- Sn3O4 (space group P42/mbc), C on O's site, site 8h at 0.1 0.62 0: DFT-HSE06 (remark: further charges may be stable) (0/-1) charge transition level above the VBM 0.73 eV, (0/-1) charge transition level below the CBM 1.63 eV, (-1/-2) charge transition level above the VBM 1.23 eV, (-1/-2) charge transition level below the CBM 1.13 eV
- scheelite SrWO4 (space group I41/a), self-trapped electron: DFT-r2SCAN trapping energy 0.86 eV, depth of the level below the bottom of the conduction band 1.97 eV, lattice distortion energy 1.11 eV, activation energy for hopping 0.36 eV